{"compound": "PtBi3O7", "space_group": "C2221, #20", "method": "r²SCAN", "dNN(Pt–O) [angstrom]": 2.00, "dNN(Bi–O) [angstrom]": 2.25}
{"compound": "C12H10Cl2N2O2", "space_group": "P-1, #2", "method": "r²SCAN+rVV10 shifted to the HSE06 gap", "direct absorption onset at α = 1 μm⁻¹ [eV]": 4.42, "computed onset energy in excess of the band gap Eg [eV]": 0.03, "direct absorption onset at α = 10 μm⁻¹ [eV]": 4.86, "α at 589 nm (direct transitions only) [per μm]": 0.00, "maximum theoretical PV efficiency for a 0.5-micrometer-thick absorber (direct absorption only) [%]": 0.0}
{"compound": "Pt3GaO8", "space_group": "R-3m", "method": "r²SCAN+rVV10", "DOS at EF with SOC [per eV per atom]": 0.57}
{"compound": "Ir6MnCr", "space_group": "P-6m2, #187", "method": "r²SCAN", "abs(m_spin) on Mn (SOC) [Bohr magnetons]": 3.34, "total spin moment M_spin with spin–orbit coupling (SOC) [μB per formula unit]": 0.71}
{"compound": "ZnAu3Cu", "space_group": "C2/c, #15", "method": "r²SCAN", "E_form [eV per atom]": -0.1}
{"compound": "Ga4Au3La", "space_group": "P4/mmm, #123", "method": "r²SCAN", "plasma frequency [eV]": 5.63, "rms electron group velocity at EF [×10⁵ m/s]": 7.50, "product of resistivity and mean free path [×10⁻¹⁶ Ω m²]": 12.8, "minimum plasma frequency [eV]": 4.06, "largest principal value of ωp [eV]": 6.27, "product of resistivity and electron mean free path along the most favourable axis [×10⁻¹⁶ Ω m²]": 10.5}
{"compound": "Ca2FePdO6", "space_group": "C2/m", "method": "r²SCAN+U", "occupation n_3d per Fe atom": 5.6, "DOS-weighted average of E − EF over occupied Fe 3d states [eV]": -5.64, "occupation n_4d per Pd atom": 7.8, "DOS-weighted average of E − EF over occupied Pd 4d states [eV]": -3.86, "occupation n_2p per O atom": 5.1, "DOS-weighted average of E − EF over occupied O 2p states [eV]": -2.49}
{"compound": "In5Pd2Sr", "space_group": "Immm, #71", "method": "r²SCAN", "principal EFG component Vzz at the Sr site [×10²¹ V/m²]": 5.03, "Sr quadrupolar asymmetry parameter ηQ": 0.11, "abs(CQ) for Sr [MHz]": 37.1, "highest zero-field quadrupole resonance frequency of the Sr nuclei [MHz]": 6.18}
{"compound": "WGaSr2O6", "space_group": "P21/c, #14", "method": "r²SCAN+U", "electron effective mass along b [mₑ]": 1.1, "effective mass of electrons along the crystallographic a axis [mₑ]": 1.3}
{"compound": "In2Rh4YLa", "space_group": "P-6m2, #187", "method": "r²SCAN", "ρλ along the worst axis [×10⁻¹⁶ Ω m²]": 22.5}
{"compound": "AgBaSb", "space_group": "P-6m2, #187", "method": "r²SCAN+rVV10 shifted to the HSE06 gap", "computed onset energy in excess of the band gap Eg [eV]": 0.72, "direct absorption onset at α = 10 μm⁻¹ [eV]": 1.91, "α at 589 nm (direct transitions only) [per μm]": 19, "maximum theoretical PV efficiency for a 0.5-micrometer-thick absorber (direct absorption only) [%]": 9.6}
{"compound": "AlBiO3", "space_group": "R-3c, #167", "method": "r²SCAN shifted to the HSE06 gap+SOC", "direct absorption onset at α = 1 μm⁻¹ [eV]": 3.15, "computed onset energy in excess of the band gap Eg [eV]": 0.10, "direct absorption onset at α = 10 μm⁻¹ [eV]": 3.22, "α at 589 nm (direct transitions only) [per μm]": 0.00, "maximum theoretical PV efficiency for a 0.5-micrometer-thick absorber (direct absorption only) [%]": 3.0}
{"compound": "FeVNb2", "space_group": "P4/mmm, #123", "method": "r²SCAN", "interband imaginary permittivity ε″ at 3 eV": 21, "interband imaginary permittivity ε″ at 5 eV": 15}
{"compound": "MnCo3", "space_group": "Immm", "method": "r²SCAN", "rigidity modulus [GPa]": 109, "modulus of elasticity [GPa]": 273, "Poisson's ratio (μ)": 0.25, "ρ [g/cm3]": 8.33, "bulk modulus of elasticity [GPa]": 181, "universal anisotropy": 0.75}
{"compound": "Ca2AgCs3Cl9", "space_group": "P-3m1, #164", "method": "r²SCAN+rVV10", "local magnetic moment on Ag [Bohr magnetons]": 0.40}
{"compound": "In9Zn2Y3", "space_group": "Immm, #71", "method": "r²SCAN", "ρλ along the worst axis [×10⁻¹⁶ Ω m²]": 32.9}
{"compound": "C14H15Cl2HgN3", "space_group": "P-1, #2", "method": "r²SCAN+rVV10", "n-type DOS effective mass [mₑ]": 8.2, "effective density of states for electrons at room temperature [cm^-3]": 5.9e+20, "energy of the next conduction band above the lowest one [eV]": 0.07, "effective mass of holes [mₑ]": 4.9, "hole DOS effective mass [mₑ]": 4.9, "effective density of states in the valence band at room temperature [cm^-3]": 2.8e+20}
{"compound": "BiSnY4Se2", "space_group": "P2/m, #10", "method": "r²SCAN+rVV10", "average Y Bader charge [e]": 1.70, "average Sn Bader charge [e]": -1.97, "average Bi Bader charge [e]": -1.72, "average Se Bader charge [e]": -1.56}
{"compound": "Zr2O9As2", "space_group": "C2/m, #12", "method": "HSE06", "computed bandgap [eV]": 6.4}
{"compound": "CuHf2LaP4", "space_group": "Cmcm, #63", "method": "r²SCAN", "occupation n_5d per La atom": 2.0, "occupation n_4f per La atom": 0.2, "DOS-weighted average of E − EF over occupied La 4f states [eV]": -1.87, "occupation n_5d per Hf atom": 2.9, "occupation n_3d per Cu atom": 9.7, "DOS-weighted average of E − EF over occupied Cu 3d states [eV]": -3.73}
{"compound": "Ba5Sb2OSe", "space_group": "P4/mmm, #123", "method": "r²SCAN+rVV10", "rigidity modulus [GPa]": 22.3, "modulus of elasticity [GPa]": 56.1, "Poisson's ratio (μ)": 0.26, "ρ [g/cm3]": 5.15, "bulk modulus of elasticity [GPa]": 38.3, "universal anisotropy": 0.17}
{"compound": "Tl2Zn(H2P2O7)2·2H2O", "space_group": "P-1, #2", "method": "r²SCAN", "computed Eg^dir [eV]": 5.58, "computed Eg^SOC [eV]": 5.19}
{"compound": "Mn3Sr4O8Cl2", "space_group": "I4/mmm, #139", "method": "r²SCAN+U", "bulk elastic modulus [GPa]": 75}
{"compound": "IrFeMn2", "space_group": "I-4m2, #119", "method": "r²SCAN", "magnetization M [μB per atom]": 0.8}
{"compound": "Ru3YSi7", "space_group": "R-3c, #167", "method": "r²SCAN", "E_form [eV per atom]": -0.5}
{"compound": "GdCsSiS4", "space_group": "P212121, #19", "method": "r²SCAN+rVV10", "mean Bader atomic volume of cesium [Å3]": 38.1, "mean Bader atomic volume of gadolinium [Å3]": 16.8, "mean Bader atomic volume of silicon [Å3]": 5.4, "mean Bader atomic volume of sulfur [Å3]": 31.6}
{"compound": "In3Rh4Zr", "space_group": "I4/mmm, #139", "method": "r²SCAN", "density of states at the Fermi energy [per eV per atom]": 0.41}
{"compound": "C12H8CuN4O2", "space_group": "P21, #4", "method": "r²SCAN+rVV10", "bulk elastic modulus [GPa]": 18}
{"compound": "AlYO3", "space_group": "Imma, #74", "method": "r²SCAN", "ratio of bulk to shear moduli (K/G)": 1.94, "compressional wave velocity [km/s]": 8.06, "transverse elastic wave velocity vt [km/s]": 4.46, "average sound velocity [km/s]": 4.97, "T_Debye [K]": 684, "theoretical minimum κL [W/m·K]": 2.0, "experiment": "AlYO3 (perovskite structure, Pnma): longitudinal speed of sound = 8.12 km/s (polycrystal), transverse speed of sound = 4.57 km/s (polycrystal)"}
{"compound": "Fe2MoV5", "space_group": "I4/mmm, #139", "method": "r²SCAN", "rigidity modulus [GPa]": 84.3, "modulus of elasticity [GPa]": 213, "Poisson's ratio (μ)": 0.26, "ρ [g/cm3]": 7.31, "bulk modulus of elasticity [GPa]": 150, "universal anisotropy": 0.49}
{"compound": "In9Pt4Mg11", "space_group": "Cmmm, #65", "method": "r²SCAN", "E_form [eV per atom]": -0.4}
{"compound": "NpK3Cl6", "space_group": "P21/c, #14", "method": "r²SCAN+rVV10", "E_hull [meV/atom]": 44, "cohesive energy of the solid [eV per atom]": 3.93, "ρ [g/cm3]": 3.03, "formation energy per atom including spin-orbit coupling [eV per atom]": -2.351}